Simulation summary

yttrium orthoaluminate perovskite was studied in diffusion Monte Carlo on cohesion (with LDA's fixed nodes), where its DMC atomization energy per atom equals 6.89 eV atom⁻¹.

Within diffusion Monte Carlo on cohesion (with LDA's fixed nodes), orthorhombic Mg2Si5N8 (Pmn21) is found to have a DMC atomization energy per atom of 5.566 eV atom⁻¹.

rhombohedral barium strontium oxide Ba3Sr4O7 (R-3m) was studied in diffusion Monte Carlo on cohesion (with LDA's fixed nodes), where its DMC atomization energy per atom equals 5.12 eV atom⁻¹.

rhombohedral CaAl2O(BO3)2 (R-3c) was studied in diffusion Monte Carlo on cohesion (with LDA's fixed nodes), where its DMC atomization energy per atom equals 6.47 eV atom⁻¹.

monoclinic Al2Si2O7 (C2/c) was studied in diffusion Monte Carlo on cohesion (with LDA's fixed nodes), where its DMC atomization energy per atom equals 6.47 eV atom⁻¹.

SrCaMgP2 (P3m1) was studied in diffusion Monte Carlo on cohesion (with LDA's fixed nodes), where its DMC atomization energy per atom equals 3.52 eV atom⁻¹.

Within diffusion Monte Carlo on cohesion (with LDA's fixed nodes), monoclinic calcium zirconium oxide Ca2Zr3O8 (C2/m) is found to have a DMC atomization energy per atom of 6.98 eV atom⁻¹.

orthorhombic rubidium lithium chloride Rb2LiCl3 (Cmcm) was studied in diffusion Monte Carlo on cohesion (with LDA's fixed nodes), where its DMC atomization energy per atom equals 3.46 eV atom⁻¹.

Within diffusion Monte Carlo on cohesion (with LDA's fixed nodes), orthorhombic (SeOF3)(PF6) (Pnma) is found to have a DMC atomization energy per atom of 3.28 eV atom⁻¹.

Within diffusion Monte Carlo on cohesion (with LDA's fixed nodes), rock-salt BaO (Fm-3m) is found to have a DMC atomization energy per atom of 5.10 eV atom⁻¹. When it is measured, the cohesive energy is 5.09 eV per atom.

Within diffusion Monte Carlo on cohesion (with LDA's fixed nodes), AlSbO3 (R-3) is found to have a DMC atomization energy per atom of 5.29 eV atom⁻¹.

Within diffusion Monte Carlo on cohesion (with LDA's fixed nodes), monoclinic sodium antimonide NaSb (P21/c) is found to have a DMC atomization energy per atom of 2.26 eV atom⁻¹.